Simulation summary

PET-OMat-S+D3(BJ) (machine-learned potential) predicts that Pb substituting for Cu in chalcopyrite CuInS2 in I-42d (1 in 8) has a substitution energy of 1.24 eV.
SevenNet-l3i5 (machine-learned potential) gives F substituting for O in RhO2 in P42/mnm (1 in 16) a substitution energy of -1.39 eV.
SevenNet-l3i5 (machine-learned potential) gives substitutional Ni on the Ga site in AlGa2As3 in I-4m2 (site fraction 1/10) a substitution energy of 1.28 eV.
DFT-r2SCAN gives substitutional C on the N site in V3GeN in Cmcm (site fraction 1/6) a substitution energy of 1.18 eV.
DFT-PBEsol predicts that substitutional Ga on the Cd site in ordered Cd0.5Zn0.5S in P-4m2 (site fraction 1/8) has a substitution energy of 0.92 eV.
SevenNet-0 (machine-learned potential) predicts that Sb substituting for Ge in GeSi3C3Sn in P3m1 (1 in 4) has a substitution energy of 0.15 eV.
PBE+D3(BJ) predicts that substitutional Br on the Te site (site 2 of 4) in Ga3In3Se2Te4 in Cm (site fraction 1/12) (remark: doubtful) has a substitution energy of -0.11 eV.
DFT-PBE gives substitutional O on the N site (next to 3 Al and 1 In) in ordered Sc0.25In0.25Al0.5N in Pm (site fraction 1/16) a substitution energy of -1.45 eV.
DFT (LDA) predicts that substitutional N on the Ge site in ordered Ge0.25Si0.75 in R-3m (site fraction 1/8) (remark: doubtful: it includes the strain energy of another functional's geometry) has a substitution energy of 0.86 eV.
SCAN gives substitutional In on the Cd site in zinc-blende CdS in F-43m (site fraction 1/16) (remark: doubtful: it includes the strain energy of another functional's geometry) a substitution energy of 0.88 eV.
DFT-r2SCAN predicts that substitutional Sn on the Hf site (next to 6 N) in Hf4CN3 in Pm-3m (site fraction 1/16) (remark: doubtful) has a substitution energy of 6.79 eV.
DFT-r2SCAN gives substitutional O on the N site in Hf3CN2 in P-3m1 (site fraction 1/8) a substitution energy of -1.07 eV.
PBE+D3(BJ) predicts that substitutional S on the Se site (next to 3 Mo) in MoTiSe4 in P-6m2 (site fraction 1/16) has a substitution energy of -0.39 eV.
AM05 gives substitutional F on the O site in rock-salt ZnO (site fraction 1/16) (remark: doubtful: it includes the strain energy of another functional's geometry) a substitution energy of 0.53 eV.
PET-OMat-S (machine-learned potential) gives substitutional Ba on the K site in ordered KTa0.5Nb0.5O3 in Fm-3m (site fraction 1/8) a substitution energy of -2.18 eV.
DFT-PBEsol predicts that substitutional S on the N site (site 1 of 5) in HfZr5CN5 in P3m1 (site fraction 1/15) has a substitution energy of 2.08 eV.
MACE-MPA-0 (machine-learned potential) predicts that substitutional Ba on the Sr site in HfSr2O4 in Pbam (site fraction 1/8) has a substitution energy of 0.80 eV.
DFT-PBE gives substitutional Ta on the Nb site in delta-Ni3Nb (site fraction 1/8) (remark: doubtful: it includes the strain energy of another functional's geometry) a substitution energy of -0.27 eV.
SevenNet-l3i5 (machine-learned potential) gives substitutional Cd on the Ag site in AgCaP in P-62m (site fraction 1/9) a substitution energy of 0.03 eV.
MACE-MPA-0 (machine-learned potential) predicts that substitutional Al on the Si site (site 1 of 3) in TaSi3C2Ge2 in Cm (site fraction 1/9) has a substitution energy of 0.01 eV.
DFT-PBE gives substitutional Hf on the Nb site in NbTa2C2Si in I4mm (site fraction 1/5) a substitution energy of -0.13 eV.
DFT-r2SCAN predicts that substitutional W on the Hf site in HfTi2CN2 in P3m1 (site fraction 1/4) (remark: doubtful: it includes the strain energy of another functional's geometry) has a substitution energy of 2.87 eV.
DFT-PBEsol predicts that substitutional Zn on the Ga site in Al5Ga2As7 in P1 (site fraction 1/4) has a substitution energy of 0.89 eV.
DFT-PBE gives substitutional As (site 2 of 2) in R8 Ge in R-3 (site fraction 1/32) (remark: doubtful: it includes the strain energy of another functional's geometry) a substitution energy of 0.14 eV.